DFT results

compound, symmetry, system, method, volume per atom [Å3/atom]
Li6TaBiO8, Fmm2, -3% uniaxial strain along [010], r²SCAN, 9.6